DFT results

Task: estimate the DFT-PBEsol result for silicon impurity at the Σ5 (310)[001] symmetric tilt boundary in fcc copper (solute coverage of 1.24 nm⁻²) (remark: the same calculation in r2SCAN missed its lab check).
Answer: ΔE$_{seg}$ of the lowest-energy segregation site vs. the most stable bulk Cu site (negative = favourable) -0.34 eV